Q: What does DSH give for tetragonal ordered Cd0.5Zn0.5S in #115 (+0.8% uniaxial strain along [001])?
A: The calculated smallest direct gap is 2.945 eV.

Task: estimate the LDA result for trigonal RbRhS2 in #164.
Answer: calculated smallest direct gap 1.083 eV

Task: estimate the HSE06 result for wurtzite GaAs (-1.5% biaxial strain in the (11-20) plane).
Answer: calculated smallest direct gap 1.254 eV, energy relative to the unstrained cell 5.245 meV/atom and mean in-plane stress, positive in tension -2.474 GPa
In the lab, unstrained GaAs (ZnS type, F-43m) shows a band gap of 1.35 eV (298 K).

Task: estimate the HSE06 result for In2GaAlN4 in P-42m.
Answer: calculated smallest direct gap 1.892 eV

Q: What does B3LYP+SOC give for rhombohedral ordered GeS0.4Se0.4Te0.2 in #160?
A: The calculated smallest direct gap is 0.974 eV.

Task: estimate the HISS result for Pb4SeTe3 in Cmmm.
Answer: calculated smallest direct gap 0.832 eV

Task: estimate the PBEsol result for tetragonal Sr2ZnTe2F2 in #115.
Answer: calculated smallest direct gap 1.796 eV

Q: What does optB86b-vdW give for triclinic Ba4BiP3O10 in #1?
A: The calculated smallest direct gap is 2.441 eV.